Calculated properties

## clean (110) facet of Mo, reaction Ru(cymene)(chd) → Ru(chd)* + cymene* (Ru(cymene)(chd) = (1,3-cyclohexadiene)(p-cymene)ruthenium), 1.12 nm² surface unit cell
RPBE//r2SCAN+rVV10 results
remark: r2SCAN+rVV10 missed its lab check on barriers; a higher saddle may lie on the way; crowded by its periodic images; the adsorbed molecule has a nearly broken bond
activation barrier (from the adsorbed state): 1.22 eV

## Si0.5Ge0.5(100)-(2×1) with the dangling bond of each dimer atom saturated by one Cl, (tert-butyl)phosphine adsorbed, lateral cell area 1.22 nm², under 10 Pa of gas
transition-state theory on HSE06-D3(BJ)//r2SCAN+rVV10 results
remark: not checked against measurements; a lower, reacted state exists; one random arrangement of the alloy
log10 of the equilibrium fractional coverage by the intact molecule, ignoring reactions (250 °C): -9.9

## (101)-oriented α-cristobalite SiO2 with single ≡Si–OH groups at a surface concentration of 4.9 nm⁻², reaction O-[C3H9Si]* + MoCl5 → O-MoCl4* + [C3H9Si]Cl at a full inhibitor layer of (dimethylamino)trimethylsilane (bound by SiMe3(NMe2) + H* → SiC3H9* + C2H7N; 2.5 per nm²), 1.63 nm² surface unit cell
r2SCAN+rVV10 results
remark: not checked against measurements; a higher saddle may lie on the way
transition-state energy (relative to the separated reactants): 2.61 eV
activation barrier (from the adsorbed state): 3.09 eV

## wurtzite CoO(0001) with 5.7 bridging OH per nm² (a model of cobalt's native oxide), reaction O-H* + MoO2Cl2 → O-MoO2Cl* + HCl at a full inhibitor layer of butylphosphonic acid (bound by BuPO3H2 → PC4H10O3* + H*; 2.8 per nm²), 1.40 nm² cell
rev-vdW-DF2//r2SCAN+rVV10 results
remark: not checked against measurements; other bonds change too; this method nearly closes the oxide's gap
reaction energy (from the separated reactants to the adsorbed products): -0.71 eV
reaction energy (from the separated reactants to the separated products): -0.27 eV

## clean (110) facet of W, bis(tert-butylimido)bis(dimethylamido)molybdenum adsorbed on a full inhibitor layer of butanethiol (bound by BuSH → C4H9S* + ½ H2; 6.1 per nm²), lateral cell area 1.48 nm², under 10 Pa of gas
transition-state theory on optB88-vdW//r2SCAN+rVV10 results
remark: not checked against measurements; with estimated vibrations
log10 of the equilibrium fractional coverage by the intact molecule, ignoring reactions (250 °C): -8.8

## Cl-passivated Si(100)-2×1 with each dimer atom bonded to one Cl, (cyclopentadienyl)tris(dimethylamido)hafnium adsorbed, 1.18 nm² surface unit cell
r2SCAN+rVV10 results
remark: not checked against measurements; an electron probably moves on adsorption
molecular adsorption energy (negative if bound): -0.62 eV

## amorphous HfO2 film surface with an areal OH density of 6.7/nm², reaction O-H* + Hf(NMe2)4 → O-Hf(NMe2)3* + HNMe2 (Hf(NMe2)4 = tetrakis(dimethylamido)hafnium) at a full inhibitor layer of dichlorodimethylsilane (bound by SiMe2Cl2 + H* → SiC2H6Cl* + HCl; 3.3 per nm²), less one molecule per cell,, 1.19 nm² surface unit cell
HSE06-D3(BJ)//r2SCAN+rVV10 results
remark: not checked against measurements; one patch of a glass that a learned potential made
reaction energy (from the separated reactants to the adsorbed products): -1.21 eV
reaction energy (from the separated reactants to the separated products): -1.15 eV

## clean (111) facet of Cu, reaction Ru(tmm)(CO)3 → Ru(tmm)(CO)2* + CO* (Ru(tmm)(CO)3 = tricarbonyl(trimethylenemethane)ruthenium) at a full inhibitor layer of 1-hexene (bound by BuCHCH2 → C6H11* + ½ H2; 2.7 per nm²), less one molecule per cell,, lateral cell area 1.48 nm², under 10 Pa of gas
transition-state theory on optB88-vdW//r2SCAN+rVV10 results
remark: not checked against measurements; an unconfirmed saddle; the inhibitors move aside, over an unknown barrier; the product can fall back, so it assumes a further step that takes 1 s; with estimated vibrations
log10 of the net rate per site in s⁻¹, ignoring competing reactions (150 °C): 0.1
log10 of the net rate per site in s⁻¹, ignoring competing reactions (250 °C): -1.6
log10 of the net rate per site in s⁻¹, ignoring competing reactions (350 °C): -3.4

## bare Ru(0001) versus amorphous TiO2 with 4.1 OH per nm², initial uptake of (ethylcyclopentadienyl)(pyrrolyl)ruthenium with no inhibitor, precursor at 10 Pa
transition-state theory on rev-vdW-DF2//r2SCAN+rVV10 (no better than guessing on published processes) results
remark: this method missed its lab check on sticking probabilities; first steps on ideal surfaces, not a film's selectivity; one patch of a glass that a learned potential made; this approach missed its lab check on selectivity; uptake on Ru(0001) may be too high
log10 of the uptake rate on Ru(0001) over that on TiO2 (150 °C): 0.2

## amorphous MoO3 with 4.1 OH per nm² (a model of molybdenum's native oxide), tricarbonyl(trimethylenemethane)ruthenium adsorbed on a full inhibitor layer of butanethiol (bound by BuSH + OH* → C4H9S* + H2O; 4.1 per nm²), 1.46 nm² cell
transition-state theory on rev-vdW-DF2//r2SCAN+rVV10 results
remark: not checked against measurements; one patch of a glass that a learned potential made; with estimated vibrations
Arrhenius activation energy of molecular desorption (250 °C): 0.54 eV
log10 of the rate constant of molecular desorption in s⁻¹ (150 °C): 11.1
log10 of the rate constant of molecular desorption in s⁻¹ (250 °C): 12.4

## clean (0001) facet of Ru, bis(ethylcyclopentadienyl)ruthenium adsorbed on a full inhibitor layer of pinacolborane (bound by HBpin → BC6H12O2* + ½ H2; 2.5 per nm²), lateral cell area 1.57 nm², under 10 Pa of gas
transition-state theory on optB88-vdW//r2SCAN+rVV10 results
remark: not checked against measurements; with estimated vibrations
log10 of the equilibrium fractional coverage by the intact molecule, ignoring reactions (250 °C): -7.4

## a-TiO2:OH (4.1 per nm²) with O-Ru(cymene)(chd·H)* from the O-H* + Ru(cymene)(chd) step, reaction Ru(cymene)(chd·H)* + H2 → Ru(chd·H)(H2)* + cymene (with the co-reactant's H-H bond parted), 1.46 nm² surface unit cell
optB88-vdW//r2SCAN+rVV10 results
remark: not checked against measurements; a lower path may exist; an approximate top, which may be no true saddle; one patch of a glass that a learned potential made
activation barrier (from the adsorbed state): 1.60 eV
transition-state energy (relative to the separated reactants): 1.49 eV

## bare TiN(100) surface, reaction Ru(EtCp)2 → C14H17Ru* + H* (by C-H scission, on the surface's metal atoms; Ru(EtCp)2 = bis(ethylcyclopentadienyl)ruthenium) at a full inhibitor layer of phenylphosphonic acid (bound by PhPO3H2 → PC6H6O3* + ½ H2; 4.5 per nm²), lateral cell area 1.78 nm², under 10 Pa of gas
transition-state theory on r2SCAN+rVV10 results
remark: not checked against measurements; from a constrained structure, not a true saddle; its electronic state is in doubt; with estimated vibrations
Arrhenius activation energy of the reaction from the adsorbed state (250 °C): 3.48 eV
log10 of the prefactor of the reaction from the adsorbed state in s⁻¹ (250 °C): 13.5
log10 of the rate constant of the reaction from the adsorbed state in s⁻¹ (250 °C): -20.1

## bare TiC(100) surface, reaction MoOCl4 → MoOCl3* + Cl*, lateral cell area 1.21 nm², under 10 Pa of gas
transition-state theory on rev-vdW-DF2//r2SCAN+rVV10 results
remark: this method missed its lab check on sticking probabilities
Arrhenius activation energy of the reaction from the adsorbed state (250 °C): 0.62 eV
log10 of the rate constant of the reaction from the adsorbed state in s⁻¹ (250 °C): 6.9
log10 of the reverse rate constant in s⁻¹ (250 °C): 5.5
log10 of the forward rate per site in s⁻¹, ignoring the reverse reaction (250 °C): 4.2

## rutile SnO2(110) with 4.7 nm⁻² terminal OH and 4.7 nm⁻² bridging OH, reaction O-[C3H9Si]* + Hf(NMe2)4 → O-Hf(NMe2)3* + [C3H9Si]NMe2 (Hf(NMe2)4 = tetrakis(dimethylamido)hafnium) at a full inhibitor layer of (dimethylamino)trimethylsilane (bound by SiMe3(NMe2) + H* → SiC3H9* + C2H7N; 2.3 per nm²), lateral cell area 1.29 nm², under 10 Pa of gas
transition-state theory on r2SCAN+rVV10 results
remark: not checked against measurements; a higher saddle may lie on the way; an unconfirmed saddle; may be too low, as electrons probably enter the slab's coarsely sampled conduction band; other bonds change too; sensitive to the slab's thickness; the true top may be higher; with estimated vibrations
Arrhenius activation energy of the reaction from the adsorbed state (250 °C): 1.76 eV
log10 of the prefactor of the reaction from the adsorbed state in s⁻¹ (250 °C): 9.9
log10 of the rate constant of the reaction from the adsorbed state in s⁻¹ (250 °C): -7.1
log10 of the reverse rate constant in s⁻¹ (250 °C): -11.4
log10 of the reaction probability per collision (250 °C): -21.6

## native-oxide model for ruthenium consisting of a disordered RuO2 layer on Ru(0001) with 3.8 OH per square nanometre, reaction HfCp2Cl2 → Hf(C5H5)Cl2* + C5H5* (with further changes of bonds; HfCp2Cl2 = dichlorobis(cyclopentadienyl)hafnium), 1.57 nm² surface unit cell
optB88-vdW//r2SCAN+rVV10 results
remark: r2SCAN+rVV10 missed its lab check on barriers; a lower path may exist; its electronic state is in doubt; one patch of a glass that a learned potential made; other bonds change too
transition-state energy (relative to the separated reactants): -0.54 eV

## amorphous Si3N4, surface groups: 4.3 NH2/nm² + 4.3 NH/nm², reaction Ru(acac)2(CO)2 → Ru(acac)2(CO)* + CO (Ru(acac)2(CO)2 = bis(acetylacetonato)dicarbonylruthenium), lateral cell area 2.33 nm², under 10 Pa of gas
transition-state theory on ωB97M-V//r2SCAN+rVV10 results
remark: r2SCAN+rVV10 missed its lab check on sticking probabilities; its edge-sharing tetrahedra may be unusually reactive; one patch of a glass that a learned potential made; the saddle may be that of another motion; the slab has a lower form; with estimated vibrations
log10 of the rate constant of the reaction from the adsorbed state in s⁻¹ (250 °C): -4.0

## hydroxylated m-ZrO2(-111) with 4.5 bridging OH/nm², reaction O-H* + HfCl4 → O-HfCl3* + HCl at a full inhibitor layer of acetic acid (bound by AcOH + OH* → C2H3O2* + H2O; 4.5 per nm²), less one molecule per cell,, lateral cell area 1.33 nm², under 10 Pa of gas
transition-state theory on r2SCAN+rVV10 results
remark: not checked against measurements; with estimated vibrations
log10 of the rate constant of desorption of the gaseous product in s⁻¹ (250 °C): 9.0
log10 of the reaction probability per collision (250 °C): 0.0

## hydroxylated hexagonal La2O3(0001), with 10.0 OH per nm², (cyclopentadienyl)tris(dimethylamido)hafnium adsorbed, 1.20 nm² cell
rev-vdW-DF2//r2SCAN+rVV10 results
remark: not checked against measurements; includes a rearrangement of the surface; the slab has a lower form; the surface has many forms, and lower ones may exist
molecular adsorption energy (negative if bound): -1.01 eV

## clean (001) surface of C54-type TiSi2, reaction C3H9Si* → CH3* + C2H6Si* at a full inhibitor layer of (dimethylamino)trimethylsilane (bound by SiMe3(NMe2) → SiC3H9* + C2H6N*; 1.3 per nm²), 1.57 nm² surface unit cell
transition-state theory on optB88-vdW//r2SCAN+rVV10 results
remark: r2SCAN+rVV10 missed its lab check on layers' densities and losses; the slab has a lower form; with estimated vibrations
Arrhenius activation energy of the forward reaction (250 °C): 1.04 eV
log10 of the rate constant of the forward reaction in s⁻¹ (250 °C): 3.6
log10 of the forward rate per site in s⁻¹, ignoring the reverse reaction (250 °C): 3.6

## 4H-SiC(0001), with one OH on each top Si atom, reaction O-H* + Hf(MeCp)2Me(OMe) → O-Hf(MeCp)2Me* + MeOH (Hf(MeCp)2Me(OMe) = methoxo(methyl)bis(methylcyclopentadienyl)hafnium), 0.98 nm² cell
HSE06-D3(BJ)//r2SCAN+rVV10 results
remark: r2SCAN+rVV10 missed its lab check on barriers; on the hexagonally stacked one of this polytype's two terraces
activation barrier (from the adsorbed state): 1.64 eV
transition-state energy (relative to the separated reactants): 0.77 eV

## bare Co(0001), reaction MoO2Cl2 → MoO2Cl* + Cl* at a full inhibitor layer of butylphosphonic acid (bound by BuPO3H2 → PC4H10O3* + ½ H2; 5.4 per nm²), 1.47 nm² cell
optB88-vdW//r2SCAN+rVV10 results
remark: not checked against measurements; from a constrained structure, not a true saddle; the inhibitors move aside, over an unknown barrier; the top may be a constrained point on the way into the layer
transition-state energy (relative to the separated reactants): 3.33 eV

## bare Ge(100) in the p(2×2) buckled-dimer reconstruction, Si2H6 adsorbed, lateral cell area 1.28 nm², under 10 Pa of gas
transition-state theory on r2SCAN+rVV10 results
log10 of the equilibrium fractional coverage by the intact molecule, ignoring reactions (250 °C): -6.6

## clean tungsten-terminated WC(0001), reaction Ru(tmm)(CO)3 → C7H5O3Ru* + H* (by C-H scission; Ru(tmm)(CO)3 = tricarbonyl(trimethylenemethane)ruthenium), 0.88 nm² surface unit cell
r2SCAN+rVV10 results
remark: not checked against measurements
reaction energy (from the separated reactants to the adsorbed products): -6.81 eV

## amorphous Ta2O5 with 4.7 OH per nm², reaction MoCp2H2 → MoH(C5H5)2* + H* (MoCp2H2 = bis(cyclopentadienyl)dihydridomolybdenum), 1.27 nm² cell
HSE06-D3(BJ)//r2SCAN+rVV10 results
remark: r2SCAN+rVV10 missed its lab check on barriers; one patch of a glass that a learned potential made; the slab has a lower form
activation barrier (from the adsorbed state): 1.95 eV
transition-state energy (relative to the separated reactants): 0.35 eV

## bare Ir(111), reaction C4H9S* → C4H8 + SH* at a full inhibitor layer of butanethiol (bound by BuSH → C4H9S* + ½ H2; 5.7 per nm²), 1.59 nm² cell
transition-state theory on optB88-vdW//r2SCAN+rVV10 results
remark: r2SCAN+rVV10 missed its lab check on layers' densities and losses; with estimated vibrations
log10 of the rate constant of desorption of the gaseous product in s⁻¹ (250 °C): 11.7

## amorphous Al2O3 film surface with an areal OH density of 7.2/nm², reaction C5H7O2* + H2O → Hacac + OH* at a full inhibitor layer of acetylacetone (enol) (bound by Hacac + OH* → C5H7O2* + H2O; 3.6 per nm²), 1.11 nm² surface unit cell
r2SCAN+rVV10 results
remark: this method missed its lab check on layers' densities and losses; one patch of a glass that a learned potential made; the slab has a lower form; the top comes before the co-reactant splits
activation barrier (from the adsorbed state): 1.35 eV
transition-state energy (relative to the separated reactants): 0.47 eV